Crystal; Symmetry; Case; Theory; Remark; Result
cubic BaCl2 (111) surface; Fm-3m; 8.5 Å film; DFT-r2SCAN; -; EA 1.3 eV
TlTaS3 (010) surface; Pnma; 7.1 Å film; DFT-PBEsol; -; EA 3.9 eV
Fe2VN3; P3m1; (11-20) surface, 4.5 Å film; DFT-PBEsol; doubtful; electron work function 4.8 eV
In3GaBr3; Pm-3m; Sn-on-Ga substitution, 1 in 4; LAK; doubtful; mean density of states in a window of roughly ±0.4 eV centred on E_F 0.230 states/eV per atom